Calculated properties

At the LAK level, F_i in a supercell of m-HfO2(010) between TiN(001) electrode slabs (at a distance of 9.2 Å from the surface atomic plane of the electrode at interface 1, within monoclinic HfO2, areal concentration 9.4×10¹³ cm⁻²) (remark: one site in one model; the defect moves or rebonds away from this site; includes a wider rearrangement of the stack; only one void was searched; not checked against measurements) shows a formation energy at the electrode's Fermi level (against F2 molecules) of -3.53 eV.
According to HSE, substitutional N at the O site in an amorphous ZrO2 stack between TiN(001) electrodes with 5.2 extra O/nm² (interface 1, 2.0 Å from the electrode's outermost plane, site bonded to 1 Ti and 2 Zr, 8.6×10¹³ /cm²) (remark: one site in one model; not checked against measurements) has a formation energy at the electrode's Fermi level (against N2 molecules and O2 molecules) of 3.57 eV.
At the HSE level, interstitial O in a stack of orthorhombic Hf0.5Zr0.5O2 between TiN(111) electrodes with 5.6 more O per nm² (1.5 Å from the outermost atomic plane of the electrode at interface 2, 6.3×10¹³ cm⁻²) (remark: one site in one model; the defect moves or rebonds away from this site; run without spin; not checked against measurements) shows a formation energy at the electrode's Fermi level (against O2 molecules) of -3.84 eV.
At the r²SCAN level, an O vacancy in a stack of amorphous Al2O3 between Mo(110) electrodes (1.1 Å from the electrode's outer plane at interface 1, at a site bonded to 1 Al + 3 Mo, 8.9×10¹³ per cm²) (remark: one site in one model; not checked against measurements) shows a formation energy at the electrode's Fermi level (against O2 molecules) of 4.21 eV, a scavenging energy to move this site's O into the electrode (negative if favourable) (between the electrode's inner atoms) of 3.45 eV and an energy to move this site's O to the nearer interface (negative if favourable) of -0.31 eV.
At the LAK level, substitutional Cl on the O site in a W(110)/monoclinic HfO2(010)/W(110) stack with 5.6 excess O atoms per nm² (interface 1, 2.1 Å from the electrode's outermost plane, site bonded to 2 Hf and 2 W, 9.4×10¹³ /cm²) (remark: one site in one model; the defect moves or rebonds away from this site; includes another atom's leaving its site; includes a wider rearrangement of the stack; not checked against measurements) shows a formation energy at the electrode's Fermi level (against Cl2 molecules and O2 molecules) of 4.37 eV.